According to r2SCAN, monoclinic Y4Ga2O9 (space group No. 14) has a m_e* (DOS) of 0.49 m0, an electron effective density of states (Nc) at 300 K of 8.6e+18 per cm³, an E_CB2 − E_CB1 of 0.87 eV, a hole effective mass of 1.8 m0, a hole DOS mass m_dh of 2.6 m0 and an effective density of states in the valence band at 300 K of 1e+20 per cm³.